Computed values

monoclinic Cs2KHSe2O8 (space group C2/m)
functional: DFT (r2SCAN)
formation energy from the elements: -1.4 eV per atom